InGaZnO4 in the amorphous state, Zn atom (neighbours O at 1.87, 1.91, 1.94 and 2.09 Å; nearest metal Zn at 3.07 Å; 3.91 Å from the defect) at interstitial H (charge 0; as H on metal; nearest metals Zn at 1.7 Å, Ga at 2.4 Å, In at 2.7 Å, Zn at 2.8 Å and Ga at 2.9 Å) by DFT-r2SCAN (remark: a learned potential made the glass; the structure isn't a minimum in HSE06; this form is never the stable one in HSE06) => s-like net spin within the atom's PAW radius -0.001 electrons, p-projected spin density integrated over the atomic PAW sphere 0.003 electrons, atomic d spin population ρ_d within the PAW radius 0.009 electrons
gas-phase reaction Mo(MeCp)(CO)2(NO) + C6H5OH → Mo(OC6H5)(CO)2(NO) + MeCpH, second reactant: a molecular model of a phenolic hydroxyl; surface modeled: an oxidised carbon mask, or a resist; MeCpH: 1-methylcyclopentadiene by transition-state theory with Eckart tunneling on PBE0-D3(BJ)//ωB97X-D3(BJ) (remark: not checked against measurements) => base-10 logarithm of the limiting high-pressure rate constant k_∞ in cm³ molecule⁻¹ s⁻¹ at 100 °C -30.5, base-10 logarithm of the limiting high-pressure rate constant k_∞ in cm³ molecule⁻¹ s⁻¹ at 200 °C -27.4, base-10 logarithm of the limiting high-pressure rate constant k_∞ in cm³ molecule⁻¹ s⁻¹ at 300 °C -25.4, base-10 logarithm of the limiting high-pressure rate constant k_∞ in cm³ molecule⁻¹ s⁻¹ at 400 °C -24.0
amorphous GaZnO_x (Ga/Zn = 1/5), Zn atom (neighbours O at 1.89, 1.91, 1.99 and 2.05 Å; nearest metal Zn at 2.85 Å; 6.27 Å from the defect) at an O vacancy holding one H (charge 0; as H on metal; the missing O was bonded to 1 Ga and 3 Zn; nearest metals Ga at 1.7 Å, Zn at 2.2 Å, Zn at 2.3 Å, Zn at 2.7 Å and Zn at 3.3 Å) by HSE06 on r²SCAN geometries (remark: a learned potential made the glass; it may ionize in a larger cell; this form is never the stable one in HSE06) => s-like net spin within the atom's PAW radius 0.003 electrons, p-projected spin density integrated over the atomic PAW sphere 0.003 electrons, atomic d spin population ρ_d within the PAW radius 0.001 electrons
gas-phase reaction TaO(OiPr)3 → Ta(O)H(OiPr)2 + Me2CO by ωB97M(2)//PBE0-D3(BJ) (remark: not checked against measurements) => reaction enthalpy change, ΔH_rxn (298 K) 202.0 kJ mol⁻¹
IrIn3 (Pnma), after r2SCAN structural relaxation, unit cell with c < a < b by LAK => ρ₀λ product along a (constant mean free path approximation) 23.6 ×10⁻¹⁶ Ω m², ρ₀λ product along b (constant mean free path approximation) 20.8 ×10⁻¹⁶ Ω m², c-axis ρ₀λ figure of merit in the constant-mean-free-path approximation 23.1 ×10⁻¹⁶ Ω m², resistivity scaling figure of merit ρλ (constant-λ approximation, from orientation-averaged σ) 22.4 ×10⁻¹⁶ Ω m²
gaseous WO2(OiPr)2, name: diisopropoxodioxotungsten by binary-encounter-Bethe (BEB) theory on Hartree-Fock orbitals with an ωB97M-V threshold (remark: not checked against measurements; Hartree-Fock's electronic state may differ from DFT's) => electron-impact total ionization cross section (TICS) at 12 eV 0.280 Å², electron-impact total ionization cross section (TICS) at 15 eV 1.43 Å², electron-impact total ionization cross section (TICS) at 20 eV 6.09 Å², electron-impact total ionization cross section (TICS) at 30 eV 14.0 Å², electron-impact total ionization cross section (TICS) at 50 eV 21.4 Å², electron-impact total ionization cross section (TICS) at 70 eV 23.7 Å²
monoclinic HfO2 (P21/c) in which aluminum takes 6.25% of the metal sites by successively filling neighboring metal planes normal to the polar phase's c axis and is compensated by vacancies at 1.56% of the oxygen positions, Hf30Al2O63 periodic cell, no epitaxial constraint, relaxed lattice by r²SCAN+rVV10 => cell angle beta 99.5 deg, cell volume divided by the number of cation sites 33.99 Å³
outward N diffusion at Mo(110), subsurface (up to 2.15 Å deep) → surface, most stable site of each, for the weakest-bound N at 10.7 atoms/nm² (6/cell), others still adsorbed by r²SCAN+rVV10 on rescaled rev-vdW-DF2 geometries (remark: not checked against measurements; the saddle leads to a state with another adatom moved) => overall activation barrier E_a (not ZPE-corrected) 1.74 eV
Hf0.5Zr0.5O2:Ti (Pca2₁, Ti on 6.25% of cation sites), (001)-oriented film at -2% epitaxial strain, biaxial, one Hf15Zr15Ti2O64 special quasirandom structure, uniform switching through the t-phase by HSE06 on r²SCAN+rVV10 geometries => calculated bandgap (at the transition state) 4.90 eV
unsupported 8-cation-layer (011) slab cleaved from ferroelectric o-Hf0.5Zr0.5O2 (Pca21), P ∥ c, alternating Hf/Zr planes, 2 × (OH⁻ on the P+ face, H⁺ on the P− face) adsorbed per 37 Å² by LDA on r²SCAN+rVV10 geometries (remark: not checked against measurements; includes the effect of the field from its faces' net charge) => slab energy in excess of the bulk crystal and free H2O at 0 K, divided by the total area of both surfaces 0.977 J/m², total energy referenced to the bulk monoclinic (P21/c) crystal and isolated H2O molecules at T = 0 K 329.1 meV per cation
Zn-doped Σ5 (001) twist grain boundary in fcc Rh, area per solute atom of 0.72 nm² by DFT-PBEsol (remark: only its sign in r2SCAN was checked against measurements) => change in ideal work of separation per segregant atom, Rice-Wang thermodynamic model, segregant at its most favourable site on either fracture surface (negative if embrittling) -0.43 eV
an interstitial O2 molecule in amorphous In-Ga-Zn oxide (In:Ga:Zn = 5:1:6), at a site beside a void where it rests at charge 0 as a triplet O2 molecule, with O bonded to In at 2.64 Å, and O bonded to Zn at 2.29 Å, Zn at 2.38 Å by DFT-HSE06 (remark: a learned potential made the glass; not checked against measurements, and a related check on crystals missed; one site in one model; includes a lasting rearrangement of the glass) => transition level ε(-2/0) measured down from the CBM 0.74 eV, transition level ε(-1/0) measured down from the CBM 0.66 eV, transition level ε(-2/-1) measured down from the CBM 0.83 eV
2H-WSe2, Cl(Se)–V(Se), 2H polytype, at the measured lattice, charge -1, atom: Se with 3 W at 2.53 to 2.60 Å and 1 Cl at 3.20 Å, 3.2 Å from the defect by DFT-r2SCAN => ground-state q_Bader(Se) -0.57 e, Se Bader charge variation ΔQ with respect to the perfect lattice -0.03 e
amorphous SiO2 with 4.1 F per nm², etch step (*O)2SiF2 + H2O(g) → (*O)SiF2(OH) + *OH (H2O breaking the Si-O back bond), at the Si that starts bonded to F at 1.56, F at 1.58, O at 1.60 and O at 1.61 Å, whose 1.61 Å bond breaks, 1.45 nm² cell by r²SCAN+rVV10 (remark: not checked against measurements; one patch of a glass that a learned potential made; one site of one small amorphous model; the surface is metastable, as it has a lower form) => initial-state adsorption energy E_ad (negative for binding) -0.37 eV, product energy relative to the separated reactants -0.09 eV, E(product) − E(separated reactants) at the best site found -0.30 eV
Si2ON2 (Cmc21), interstitial Ni by DD-RSH-CAM (remark: a lower state may be missing; this method missed its lab check on levels) => ZPL energy for electron capture by the +2 charge state 4.82 eV, Franck-Condon shift d_FC for capture of an electron by a center of charge +2 0.82 eV, average phonon energy ⟨ħω⟩ for electron trapping at a defect of charge +2 88 meV, lower limit of the Huang-Rhys parameter for electron capture at q = +2 9.4, classical nonradiative multiphonon (NMP) barrier for electron capture in charge state +2 4.84 eV, emission peak energy for radiative electron capture in charge state +2 3.99 eV
gas-phase reaction Al(CH3CH(CH3)O)(CH3)2 + HOSiH2OSiH2OH → Al(OSiH2OSiH2OH)(CH3CH(CH3)O)(CH3) + CH4, second reactant: a molecular model of a pair of neighbouring silanols; surface modeled: silica by transition-state theory with Eckart tunneling on ωB97M-V//ωB97X-D3(BJ) (remark: not checked against measurements; a proton relay through the neighboring OH wasn't searched, and can be far lower; overstated, as the saddle lies below the reactants) => log₁₀ reaction probability per collision (100 °C, high-pressure limit) -1.2, log₁₀ reaction probability per collision (200 °C, high-pressure limit) -2.7, log₁₀ reaction probability per collision (300 °C, high-pressure limit) -3.7, log₁₀ reaction probability per collision (400 °C, high-pressure limit) -4.4
Si, Te(Si), charge +1, spin 1/2, about Td symmetry, nucleus: Si with 4 Si at 2.36 Å, 5.91 Å from the atom with the most spin, mean of 12 alike by DFT-HSE06 (remark: probably depends on the cell's size; sensitive to the k-mesh; rough, as it's sensitive to the k-mesh; the isotropic part lacks core polarization) => Fermi-contact hyperfine coupling a for silicon-29 -4.74 MHz, A_dip(²⁹Si) (A∥ = A_iso + 2A_dip) -0.16 MHz
Al-doped 4H-SiC (P6₃mc, 1.3×10²¹ cm⁻³, 2.78% of Si sites substituted), r2SCAN cell dimensions of the dopant-free crystal, periodic neutral dopants, h site 4-fold coordinated by C, local point group 3m, spin-orbit effects excluded by HSE06 on r²SCAN geometries (remark: this method missed its lab check; another form is close in energy, and other methods may prefer it) => hole optical mass from rigid-band filling of the pure host to the same carrier concentration 1.03 m0, ħω_p (unscreened, undoped host in the RBA, equal hole density) 1.34 eV
a-InGaZnO (In:Ga:Zn = 5:1:3), O atom (bonded to 1 Ga and 2 Zn; 3.87 Å from the defect) at interstitial H (charge +1; as a hydroxyl; nearest metals Zn at 2.3 Å, In at 2.6 Å, In at 2.7 Å, In at 2.7 Å and Zn at 3.0 Å) by LAK on r²SCAN geometries (remark: such values missed their lab check; a learned potential made the glass) => ¹⁷O QCC (C_Q) 4.26 MHz
conversion of surface-bound cyclo[C(CH(CH2)2)CHCC(CH3)(O)CHCH] to cyclo[C(CH(CH2)2)CCHC(CH3)(O)CCH] by O adatoms, with OH* as co-product, on Ru(10-15) by harmonic transition-state theory on r²SCAN+rVV10//rev-vdW-DF2 (remark: the same calculation in rev-vdW-DF2 missed its lab check on barriers) => common logarithm of the rate constant of the forward reaction in s⁻¹ per site, at 200 °C and unit coverages -1.6, common logarithm of the rate constant of the forward reaction in s⁻¹ per site, at 300 °C and unit coverages 1.0, common logarithm of the rate constant of the forward reaction in s⁻¹ per site, at 400 °C and unit coverages 2.8, log10 of the reverse reaction rate per site in s⁻¹ at unit coverages and 300 °C 3.4
N_Sc defect 4.9 Å beneath the Al/Sc-terminated (111) surface of Al3Sc, off-site relaxation of N by rev-vdW-DF2 => N height above the topmost atoms of the clean surface -3.75 Å, off-centre displacement of the nitrogen atom 2.01 Å, nearest-neighbor N–Al distance 1.98 Å, nearest-neighbor N–Sc distance 2.17 Å, Bader charge of the nitrogen atom -2.49 e, max. host atom displacement 0.14 Å
gaseous InMe2Br, name: bromodimethylindium by ωB97M-V without VV10//ωB97X-D3(BJ) (remark: not checked against measurements) => α_iso (static, electronic) 12.8 Å³
uncovered monoclinic HfO2 (001), etch step CF3I(g) → CF3 (on 1 O) + I (on 2 Hf) (CF3I breaking its C-I bond), lateral cell area of 1.06 nm² by r²SCAN+rVV10 (remark: not checked against measurements; the surface is metastable, as it has a lower form) => reaction barrier with respect to the adsorbed reactant 1.61 eV, TS energy relative to separated reactants 0.82 eV, reverse reaction barrier 3.99 eV, overall barrier height, max(E_j − E_i) for state j after state i 1.61 eV
a-MoO3 with 4.1 OH/nm² (Mo native oxide model), reaction MoF6 → MoF5* + F* (with one of the surface's OH pulled off it and onto the Mo, so that the unit has no bond to the surface), supercell area 1.46 nm², p_gas = 10 Pa by transition-state theory on r²SCAN+rVV10 (remark: this method missed its lab check on sticking probabilities; from a constrained structure, not a true saddle; one patch of a glass that a learned potential made; with estimated vibrations) => Arrhenius activation energy for reaction from the adsorbed state (250 °C) 0.38 eV, log10 of the pre-exponential factor for the reaction from the adsorbed state in s⁻¹ at 250 °C 14.0, log k (base 10, k in s⁻¹) for the surface reaction from the adsorbed state at 250 °C 10.3, log10 of the site-normalized forward reaction rate in s⁻¹ at 250 °C, treating the reaction as irreversible 0.9